First-principles data

formula; symmetry; case; method; remark; result
Cu5Pd; No. 155; -; AM05; -; density of states within about 0.2 eV of the Fermi level 0.345 states/eV per atom
Hf3CO2; No. 71; +2% biaxial strain in the (001) plane, other dimensions held; mBEEF; -; density of states within about 0.2 eV of the Fermi level 0.308 states/eV per atom
Nb3Ru4Ag; No. 139; on the lattice of Nb3Ru4Cu; HSE06; -; density of states within about 0.2 eV of the Fermi level 0.185 states/eV per atom
PdAu4Sn; C2/m; +2.25% biaxial strain in the (010) plane; LDA; -; density of states within about 0.2 eV of the Fermi level 0.342 states/eV per atom
Ta2ZrCN2; No. 156; -; LDA (VWN); -; density of states within about 0.2 eV of the Fermi level 0.401 states/eV per atom
Ta6AlSn; No. 200; on the lattice of Ta6AlGe; PBEsol; -; density of states within about 0.2 eV of the Fermi level 1.263 states/eV per atom
Ti3Mo; No. 71; -; AM05; -; "density of states within about 0.2 eV of the Fermi level 1.367 states/eV per atom; mean Fermi velocity 2.738 10⁵ m/s"
GaB2; No. 191; -; PBEsol; -; "density of states within about 0.2 eV of the Fermi level 0.157 states/eV per atom; mean Fermi velocity 15.79 10⁵ m/s"
Nb8Ir; No. 139; -; rev-vdW-DF2; -; density of states within about 0.2 eV of the Fermi level 0.814 states/eV per atom
Ca2VO4; I4/mmm; -; r2SCAN+rVV10; -; "density of states within about 0.2 eV of the Fermi level 0.268 states/eV per atom; spin polarisation near the Fermi level 91.88 %; largest spin moment on one atom 0.806 μB"
Ca2IrRhN2; No. 47; -; vdW-DF; -; density of states within about 0.2 eV of the Fermi level 0.452 states/eV per atom
WMoSi4; No. 123; -; HSE06; -; density of states within about 0.2 eV of the Fermi level 0.051 states/eV per atom
Cr3MnGa2; No. 99; -; LDA; -; density of states within about 0.2 eV of the Fermi level 0.721 states/eV per atom
MgTaCo2; No. 123; +1.6% biaxial strain in the (001) plane, other dimensions held; PBEsol; -; "density of states within about 0.2 eV of the Fermi level 0.797 states/eV per atom; mean Fermi velocity 2.635 10⁵ m/s; spin polarisation near the Fermi level 24.87 %; largest spin moment on one atom 0.337 μB; energy relative to the unstrained cell 8.708 meV/atom; mean in-plane stress, positive in tension 5.894 GPa"
Ni2AgIn3; No. 65; -; HISS; -; density of states within about 0.2 eV of the Fermi level 0.332 states/eV per atom
Ca3Zn; No. 187; -; BEEF-vdW; -; "density of states within about 0.2 eV of the Fermi level 1.206 states/eV per atom; shear modulus (Hill average) 6.47 GPa; Young's modulus (Hill average) 17.41 GPa; elastic constant C11 24.33 GPa; elastic constant C12 17.01 GPa; elastic constant C13 12.00 GPa"
TaCu2Al3; No. 123; -; M06-SX; -; density of states within about 0.2 eV of the Fermi level 0.218 states/eV per atom
HfRh2Cu; No. 123; -; PBEsol; -; "density of states within about 0.2 eV of the Fermi level 0.870 states/eV per atom; mean Fermi velocity 2.917 10⁵ m/s; shear modulus (Hill average) 95.01 GPa; Young's modulus (Hill average) 248.5 GPa; elastic constant C11 307.1 GPa; elastic constant C12 147.5 GPa"
ZrTi2Se6; No. 164; -2.4% uniaxial strain along [1-100]; LAK; -; density of states within about 0.2 eV of the Fermi level 0.129 states/eV per atom
Mo4W5; P-3m1; -; rMS-RPBEl; -; density of states within about 0.2 eV of the Fermi level 0.503 states/eV per atom
Ta3Rh5; Cmmm; +1.6% biaxial strain in the (001) plane, other dimensions held; PBEsol; -; "density of states within about 0.2 eV of the Fermi level 0.823 states/eV per atom; energy relative to the unstrained cell 13.20 meV/atom; mean in-plane stress, positive in tension 8.522 GPa"
LaTi2InC; No. 123; on the lattice of LaTi2AlC; r2SCAN+SOC; doubtful: the cells may be in different spin or electronic states, so their differences needn't come from the stated change; density of states within about 0.2 eV of the Fermi level 0.659 states/eV per atom
WMnCrAl; No. 216; -; PBEsol; -; "density of states within about 0.2 eV of the Fermi level 0.794 states/eV per atom; mean Fermi velocity 2.270 10⁵ m/s; spin polarisation near the Fermi level -78.40 %; shear modulus (Hill average) 119.3 GPa; Young's modulus (Hill average) 306.5 GPa; elastic constant C11 356.7 GPa"
CoPdCu2N; No. 123; -4.5% biaxial strain in the (001) plane, other dimensions held; AM05; doubtful; "density of states within about 0.2 eV of the Fermi level 0.654 states/eV per atom; energy relative to the unstrained cell 71.19 meV/atom"
Sc2Ni2Zn; No. 71; -; PBEsol; -; "density of states within about 0.2 eV of the Fermi level 0.638 states/eV per atom; shear modulus (Hill average) 45.36 GPa; Young's modulus (Hill average) 120.6 GPa; Drude plasma energy (mean over directions) 4.140 eV; resistivity times mean free path, ρλ (mean over directions) 12.33 10⁻¹⁶ Ω m²; Poisson's ratio (Hill average) 0.329"
YOsH6; No. 166; -; LDA; -; "density of states within about 0.2 eV of the Fermi level 0.459 states/eV per atom; spin polarisation near the Fermi level -13.07 %; largest spin moment on one atom 0.246 μB"
Ir4PdPt3; I4/mmm; on the lattice of Co4PdPt3; LDA; -; density of states within about 0.2 eV of the Fermi level 1.187 states/eV per atom
FeB-type hafnium monosilicide; -; +1.5% biaxial strain in the (100) plane; TASK; -; density of states within about 0.2 eV of the Fermi level 0.188 states/eV per atom
Pt3Ag; No. 187; -; r2SCAN+rVV10; -; "density of states within about 0.2 eV of the Fermi level 0.999 states/eV per atom; mean Fermi velocity 4.660 10⁵ m/s"
CrB-type ZrAl; No. 63; -; PBEsol; -; density of states within about 0.2 eV of the Fermi level 0.757 states/eV per atom
Co2Sn3Pb; Fmm2; at 6 GPa; r2SCAN; -; density of states within about 0.2 eV of the Fermi level 0.450 states/eV per atom
CdSn2As2; No. 166; +1.5% shear strain between [11-20] and [1-100]; PBEsol; -; "density of states within about 0.2 eV of the Fermi level 0.283 states/eV per atom; energy relative to the unstrained cell 0.490 meV/atom; shear stress 0.441 GPa"